{"formula": "Cu2SiSe3", "sg": "Cmc21", "case": "(100) surface, 11.5 Å film", "xc": "PBEsol", "electron affinity [eV]": 3.81}
{"formula": "MgZn3S4", "sg": "Cm", "case": "(010) surface, 7.7 Å film", "xc": "PBEsol", "electron affinity [eV]": 3.45}
{"formula": "AlAsCa2Ge", "sg": "P2_1/m", "case": "(010) surface, 8.5 Å thick film", "xc": "r2SCAN", "electron affinity [eV]": 3.11}
{"formula": "CuSO4", "case": "sheet", "xc": "TM", "electron affinity [eV]": 6.47}
{"formula": "Mg2ZnO3", "sg": "Ama2", "case": "(010) surface, 7.9 Å film", "xc": "r2SCAN", "electron affinity [eV]": 3.14}
{"formula": "HfPtSe2Te2", "sg": "Cm", "case": "atomically thin sheet, 1L nanosheet", "xc": "LDA", "remark": "doubtful", "electron affinity [eV]": 4.90}
{"formula": "InLaOSe2", "sg": "P4/nmm", "case": "(100) surface, 6.1 Å thick film", "xc": "PBEsol", "electron affinity [eV]": 3.50}
{"formula": "Br6CsSbSr", "sg": "P312", "case": "(11-20) surface, 11.4 Å thick film", "xc": "HSE12", "remark": "doubtful: the cells may differ in a second way, such as a distortion that only some of them made, so their differences needn't come from the stated change", "electron affinity [eV]": 3.56}
{"formula": "Ga3Al3Sb2PAs3", "sg": "Cm", "case": "(010) surface, 6.1 Å film", "xc": "HSE06", "electron affinity [eV]": 4.68}
{"formula": "B7N4P3", "sg": "Cm", "case": "sheet, 1 layer", "xc": "HISS", "electron affinity [eV]": 2.56}
{"formula": "ordered Sc0.4In0.4Ga0.2N", "sg": "C2/m", "case": "(110) surface, 12.1 Å thick film", "xc": "r2SCAN", "electron affinity [eV]": 3.34}
{"formula": "titanium iron cobalt antimonide Ti2FeCoSb2", "sg": "R3m", "case": "(11-20) surface, 4.1 Å thick film", "xc": "r2SCAN", "remark": "doubtful", "electron affinity [eV]": 3.97}